## amorphous indium zinc oxide with an atomic In:Zn ratio of 5:1, In atom (bonded to 6 O; 3.46 Å from the defect) at an O vacancy with one H 2.3 Å away (charge -1; as H on metal; the missing O was bonded to 1 In and 2 Zn; the metals nearest to the vacant site are Zn at 1.5 Å, Zn at 1.6 Å, In at 1.8 Å, In at 3.0 Å and In at 3.7 Å)
HSE06 on r2SCAN geometries results
remark: such values missed their lab check, which had only other elements; a learned potential made the glass; it may ionize in a larger cell; metals trap two of the electrons, and in HSE06 such forms are almost never as stable as charge +1
quadrupole coupling C_Q of ¹¹⁵In: -289 MHz